Simulation summary

With MACE-MPA-0 (machine-learned potential), we obtain for monoclinic Pb4CdTe5 (C2/m, No. 12) a volume of 33.9 Å³ per atom.
With GAM, we obtain for monoclinic Nb5Rh (P2/m, No. 10) a N(E) within ~0.4 eV of EF of 0.945 states/eV per atom.
Calculations on Li substituting for Mg (site 1 of 2) in Mg3VO4 (Cmmm) (1 in 12) with HSE yield a calculated width of the largest electronic gap close to EF of 0.471 eV, a calculated HOMO-LUMO gap of 0.208 eV, a net spin magnetization integrated over the cell of 1 Bohr magnetons and a largest atomic spin magnetic moment of 2.347 Bohr magnetons.
With LDA, we obtain for a (11-20) slab of rhombohedral NiAg2Al5 (R3m, No. 160) (7.1 Å film) (remark: doubtful: the cells may differ in a second way, such as a distortion that only some of them made, so their differences needn't come from the stated change) a N(E) within ~0.2 eV of EF of 0.553 states/eV per atom.
With HSE, we obtain for the Vac_O^0 defect (site 5 of 7) in rhombohedral MgZn6O7 (R3m, No. 160) (42-atom cell, from the pure elements) (remark: doubtful: it includes the strain energy of another functional's geometry) a formation energy of 3.99 eV.
With rev-vdW-DF2, we obtain for an isolated sheet of trigonal LaH2I (P-3m1, No. 164) (2 layers) an IP of 6.15 eV.
With r2SCAN+D3(BJ), we obtain for a sheet of NbWTe4 (Cm) (2 layers) a cleaving energy of 0.48 J/m^2.
With GGA-PBEsol, we obtain for a (11-20) slab of hexagonal ordered Cs0.5Rb0.5LaO2 (P-6m2, No. 187) (3.7 Å film) an EA of 0.98 eV.
Calculations on a neutral S-on-Se antisite (next to 1 Pt and 2 Sn) in a sheet of SnPtS2Se2 (36-atom cell) with r²SCAN yield a calculated width of the largest electronic gap close to EF of 1.196 eV and a calculated HOMO-LUMO gap of 1.196 eV.
With DD-RSH-CAM, we obtain for CsKSSe (P3m1) a calculated band gap of 3.37 eV.
Calculations on a (110) slab of cubic CaYPt2 (Fm-3m, No. 225) (9.7 Å film) with HSE (remark: doubtful) yield a N(E) within ~0.2 eV of EF of 0.364 states/eV per atom.
With r²SCAN, we obtain for the Hg_Zn defect in rhombohedral ScHf2Rh4Zn (R-3m, No. 166) (1 in 4) a lattice parameter a of 4.504 angstrom, a c of 22.11 angstrom, a mean dopant–neighbour distance over the 14 closest atoms of 2.964 angstrom and a lattice volume change on a per-atom basis of 1.089 %.